Simulation summary

Q: What does PBEsol give for Ti$_{3}$MoSi$_{2}$ (No. 42) (+2% axial strain along [010] at fixed cross-section)?
A: The minimum optical phonon frequency ω$_{min}$ at the Γ point (imaginary modes negative) is 160.5 cm^-1.

Q: What does r²SCAN give for zinc blende ZnO (+2.4% axial strain along [001] at fixed cross-section)?
A: The minimum optical phonon frequency ω$_{min}$ at the Γ point (imaginary modes negative) is 367.4 cm^-1.

Q: What does r²SCAN give for Ga$_{2}$InAsSb$_{2}$ (No. 44) (uniaxially strained by +3% along [001])?
A: The unit cell dimension a is 4.280 angstrom, the lattice parameter b is 4.302 angstrom, the c lattice constant is 18.95 angstrom, the density ρ is 5.451 g/cm³, the average nearest-neighbour interatomic distance is 2.621 angstrom and the d$_{min}$(In–first shell) is 2.668 angstrom.

Task: estimate the PBEsol result for CaCd$_{2}$ZnTe$_{4}$ (No. 82).
Answer: m$_{e}$* 0.13 m0

Task: estimate the r2SCAN+rVV10 result for NiC$_{2}$N$_{2}$SeS (No. 8).
Answer: mean atomic volume 16.5 Å³ per atom

Q: What does PBEsol give for Ti$_{2}$NbB$_{2}$ (No. 127)?
A: The mean atomic volume is 11.7 Å³ per atom.

Task: estimate the rSCAN result for PtNi$_{2}$Cu$_{3}$ (No. 187).
Answer: density of electronic states g(E) within roughly 0.2 eV on either side of the Fermi level 0.689 states/eV per atom

Task: estimate the r²SCAN result for CdHg$_{5}$Te$_{6}$ (No. 156) (uniaxially strained by -0.8% along [0001]).
Answer: energy difference ΔE with respect to the unstrained lattice 0.328 meV per atom and σ (uniaxial, tension positive) -0.362 GPa